Computed values

Task: estimate the r²SCAN result for Mg2Pt2Ga3 (space group C2/m).
Answer: imaginary part of the interband dielectric function at 3 eV 14 and imaginary part of the interband dielectric function at 5 eV 6.2

Task: estimate the r²SCAN result for BaPd (space group Cmcm).
Answer: imaginary part of the interband dielectric function at 0.5 eV 30, imaginary part of the interband dielectric function at 0.75 eV 25, imaginary part of the interband dielectric function at 1 eV 25, imaginary part of the interband dielectric function at 1.25 eV 23, imaginary part of the interband dielectric function at 1.5 eV 15 and imaginary part of the interband dielectric function at 2 eV 12

Q: What does r²SCAN+rVV10 give for BaZnBiF (space group P4/nmm)?
A: The imaginary part of the interband dielectric function at 3 eV is 10 and the imaginary part of the interband dielectric function at 5 eV is 7.1.

Q: What does r²SCAN give for Y₂MgGa₃ (space group Fmmm)?
A: The imaginary part of the interband dielectric function at 0.5 eV is 52, the imaginary part of the interband dielectric function at 0.75 eV is 34, the imaginary part of the interband dielectric function at 1 eV is 26, the imaginary part of the interband dielectric function at 1.25 eV is 23, the imaginary part of the interband dielectric function at 1.5 eV is 17 and the imaginary part of the interband dielectric function at 2 eV is 22.

Task: estimate the r²SCAN result for SrRh2GeP (space group I4mm).
Answer: imaginary part of the interband dielectric function at 3 eV 9.0 and imaginary part of the interband dielectric function at 5 eV 6.2

Task: estimate the r²SCAN result for Y4PdSn3 (space group Pmm2).
Answer: imaginary part of the interband dielectric function at 3 eV 11 and imaginary part of the interband dielectric function at 5 eV 8.9

Task: estimate the r²SCAN result for LiIr₃ (space group Imm2).
Answer: imaginary part of the interband dielectric function at 0.5 eV 78, imaginary part of the interband dielectric function at 0.75 eV 63, imaginary part of the interband dielectric function at 1 eV 43, imaginary part of the interband dielectric function at 1.25 eV 40, imaginary part of the interband dielectric function at 1.5 eV 40 and imaginary part of the interband dielectric function at 2 eV 35

Task: estimate the r²SCAN result for Ti₂Rh₉Zn (space group P4/mmm).
Answer: imaginary part of the interband dielectric function at 0.5 eV 92, imaginary part of the interband dielectric function at 0.75 eV 64, imaginary part of the interband dielectric function at 1 eV 71, imaginary part of the interband dielectric function at 1.25 eV 59, imaginary part of the interband dielectric function at 1.5 eV 50 and imaginary part of the interband dielectric function at 2 eV 36

Task: estimate the r²SCAN result for CuZn₂ (space group Pnma).
Answer: imaginary part of the interband dielectric function at 0.5 eV 22, imaginary part of the interband dielectric function at 0.75 eV 6.1, imaginary part of the interband dielectric function at 1 eV 3.1, imaginary part of the interband dielectric function at 1.25 eV 2.4, imaginary part of the interband dielectric function at 1.5 eV 1.7 and imaginary part of the interband dielectric function at 2 eV 5.4

Task: estimate the r²SCAN+rVV10 result for SrZrBi₂ (space group R-3m).
Answer: imaginary part of the interband dielectric function at 0.5 eV 4.8, imaginary part of the interband dielectric function at 0.75 eV 20, imaginary part of the interband dielectric function at 1 eV 24, imaginary part of the interband dielectric function at 1.25 eV 22, imaginary part of the interband dielectric function at 1.5 eV 18 and imaginary part of the interband dielectric function at 2 eV 8.1

Task: estimate the r²SCAN result for LiEu2Ge3 (space group Pnnm).
Answer: imaginary part of the interband dielectric function at 0.5 eV 26, imaginary part of the interband dielectric function at 0.75 eV 16, imaginary part of the interband dielectric function at 1 eV 14, imaginary part of the interband dielectric function at 1.25 eV 13, imaginary part of the interband dielectric function at 1.5 eV 12 and imaginary part of the interband dielectric function at 2 eV 12

Q: What does r²SCAN give for Zr₆PtAl₂ (space group P-62m)?
A: The imaginary part of the interband dielectric function at 3 eV is 14 and the imaginary part of the interband dielectric function at 5 eV is 9.0.

Q: What does r²SCAN give for pyrite-type silicon diarsenide?
A: The imaginary part of the interband dielectric function at 0.5 eV is 2.7, the imaginary part of the interband dielectric function at 0.75 eV is 6.7, the imaginary part of the interband dielectric function at 1 eV is 17, the imaginary part of the interband dielectric function at 1.25 eV is 19, the imaginary part of the interband dielectric function at 1.5 eV is 17 and the imaginary part of the interband dielectric function at 2 eV is 21.

Q: What does r²SCAN give for SrRhAgP (space group P4/nmm)?
A: The imaginary part of the interband dielectric function at 0.5 eV is 43, the imaginary part of the interband dielectric function at 0.75 eV is 42, the imaginary part of the interband dielectric function at 1 eV is 29, the imaginary part of the interband dielectric function at 1.25 eV is 25, the imaginary part of the interband dielectric function at 1.5 eV is 17 and the imaginary part of the interband dielectric function at 2 eV is 7.4.

Q: What does r²SCAN give for MgPt₆Zn (space group P4/mmm)?
A: The imaginary part of the interband dielectric function at 0.5 eV is 55, the imaginary part of the interband dielectric function at 0.75 eV is 38, the imaginary part of the interband dielectric function at 1 eV is 38, the imaginary part of the interband dielectric function at 1.25 eV is 40, the imaginary part of the interband dielectric function at 1.5 eV is 31 and the imaginary part of the interband dielectric function at 2 eV is 24.

Task: estimate the r²SCAN result for YPd7Sb2 (space group I4/mmm).
Answer: imaginary part of the interband dielectric function at 3 eV 12 and imaginary part of the interband dielectric function at 5 eV 7.1

Task: estimate the r²SCAN result for Ag4SnP10 (space group R3m).
Answer: imaginary part of the interband dielectric function at 3 eV 10 and imaginary part of the interband dielectric function at 5 eV 12

Q: What does r²SCAN give for Ti2As (space group Pnma)?
A: The imaginary part of the interband dielectric function at 0.5 eV is 64, the imaginary part of the interband dielectric function at 0.75 eV is 40, the imaginary part of the interband dielectric function at 1 eV is 33, the imaginary part of the interband dielectric function at 1.25 eV is 29, the imaginary part of the interband dielectric function at 1.5 eV is 25 and the imaginary part of the interband dielectric function at 2 eV is 19.

Q: What does r²SCAN+rVV10 give for Y4GaTeSe2 (space group P2/m)?
A: The imaginary part of the interband dielectric function at 3 eV is 5.4 and the imaginary part of the interband dielectric function at 5 eV is 7.7.

Task: estimate the r²SCAN result for Pu₃GeC (space group P6₃/mmc).
Answer: imaginary part of the interband dielectric function at 0.5 eV 19, imaginary part of the interband dielectric function at 0.75 eV 22, imaginary part of the interband dielectric function at 1 eV 27, imaginary part of the interband dielectric function at 1.25 eV 25, imaginary part of the interband dielectric function at 1.5 eV 24 and imaginary part of the interband dielectric function at 2 eV 18

Task: estimate the r²SCAN result for Y6Mg5Ga (space group Cmmm).
Answer: imaginary part of the interband dielectric function at 0.5 eV 35, imaginary part of the interband dielectric function at 0.75 eV 22, imaginary part of the interband dielectric function at 1 eV 19, imaginary part of the interband dielectric function at 1.25 eV 21, imaginary part of the interband dielectric function at 1.5 eV 23 and imaginary part of the interband dielectric function at 2 eV 18

Task: estimate the r²SCAN result for MoCr₄Ga (space group F-43m).
Answer: imaginary part of the interband dielectric function at 3 eV 26 and imaginary part of the interband dielectric function at 5 eV 14

Task: estimate the r²SCAN result for EuMg₂H₆ (space group P4/mmm).
Answer: imaginary part of the interband dielectric function at 3 eV 1.2 and imaginary part of the interband dielectric function at 5 eV 1.3

Task: estimate the r²SCAN result for MgAg₆Sn₂ (space group P4₂/mnm).
Answer: imaginary part of the interband dielectric function at 3 eV 9.6 and imaginary part of the interband dielectric function at 5 eV 3.5

Q: What does r²SCAN give for TiSb (titanium monoantimonide) (space group P6₃/mmc)?
A: The imaginary part of the interband dielectric function at 3 eV is 18 and the imaginary part of the interband dielectric function at 5 eV is 9.0.

Task: estimate the r²SCAN result for SrNiCuGa (space group R3m).
Answer: imaginary part of the interband dielectric function at 3 eV 6.0 and imaginary part of the interband dielectric function at 5 eV 4.4

Q: What does r²SCAN give for Ru2VIn (space group P4/mmm)?
A: The imaginary part of the interband dielectric function at 3 eV is 33 and the imaginary part of the interband dielectric function at 5 eV is 10.

Q: What does r²SCAN give for ZrRh2IrB (space group P4/mmm)?
A: The imaginary part of the interband dielectric function at 0.5 eV is 22, the imaginary part of the interband dielectric function at 0.75 eV is 29, the imaginary part of the interband dielectric function at 1 eV is 33, the imaginary part of the interband dielectric function at 1.25 eV is 40, the imaginary part of the interband dielectric function at 1.5 eV is 24 and the imaginary part of the interband dielectric function at 2 eV is 12.

Q: What does r²SCAN give for CaMgIn (space group P-62m)?
A: The imaginary part of the interband dielectric function at 3 eV is 10 and the imaginary part of the interband dielectric function at 5 eV is 3.2.

Task: estimate the r²SCAN result for Y₂Au₂In₃ (space group C2/m).
Answer: imaginary part of the interband dielectric function at 3 eV 12 and imaginary part of the interband dielectric function at 5 eV 6.5

Task: estimate the r²SCAN result for Sc2NiSe (space group Cmcm).
Answer: imaginary part of the interband dielectric function at 0.5 eV 49, imaginary part of the interband dielectric function at 0.75 eV 20, imaginary part of the interband dielectric function at 1 eV 17, imaginary part of the interband dielectric function at 1.25 eV 13, imaginary part of the interband dielectric function at 1.5 eV 14 and imaginary part of the interband dielectric function at 2 eV 11

Q: What does r²SCAN give for Ni₂Cu₃Au₄ (space group C2/m)?
A: The imaginary part of the interband dielectric function at 0.5 eV is 28, the imaginary part of the interband dielectric function at 0.75 eV is 25, the imaginary part of the interband dielectric function at 1 eV is 25, the imaginary part of the interband dielectric function at 1.25 eV is 26, the imaginary part of the interband dielectric function at 1.5 eV is 27 and the imaginary part of the interband dielectric function at 2 eV is 18.